{"compound": "VN", "space_group": "#187", "system": "migration of the Sn interstitial", "method": "optB86b-vdW on r2SCAN geometries", "remark": "not checked against measurements", "migration barrier within the (001) plane [eV]": 2.03, "dissolution energy of Sn at the rate-limiting saddle point (reference: bulk tin) [eV]": 17.54}
{"compound": "diffusion of the pair of substitutional W and a vacancy on Al sites in bulk Al3Sc", "method": "PBEsol", "remark": "the same calculation in r2SCAN missed its lab check", "energy barrier for migration [eV]": 2.22}